{"formula": "the reaction TiBr4* → TiBr3* + Br* on Si-terminated C54-TiSi2(111) precovered with 8.8 Br per nm²", "case": "1.36 nm² cell", "xc": "harmonic transition-state theory on RPBE//rev-vdW-DF2", "remark": "the surface itself rearranges; it may split as it lands; the layer has a lower arrangement that the search missed; the barrier may be too high, as the path starts above the reactants' lowest state; the layer rearranges into a higher form than its reference, and a lower one may exist; the search may have missed a lower arrangement of the layer; may include a further rebuilding of the surface; the layer is metastable; DFT didn't follow the whole path; may be too fast, as any rise to the separated fragments isn't counted; the reactant is unbound in this method, so this means little", "log₁₀ of the forward rate constant k_f (s⁻¹) at 200 °C": -29.0, "log₁₀ of the forward rate constant k_f (s⁻¹) at 300 °C": -21.8, "log₁₀ of the forward rate constant k_f (s⁻¹) at 400 °C": -16.8}
{"formula": "wz-Al0.67Sc0.33N with a cation-site La concentration of 8.33%", "case": "(0001) film with ε_xx = ε_yy = +2% in the film plane, one Al28Sc16La4N48 SQS supercell, all dipoles reversed together via the layered hexagonal structure", "xc": "r2SCAN+rVV10", "remark": "this method missed its lab check; real films switch at far lower fields", "intrinsic switching field from the maximum slope of the energy path, forward [MV/cm]": 19.3, "E_c,int from the path's maximum slope, backward direction [MV/cm]": 20.3}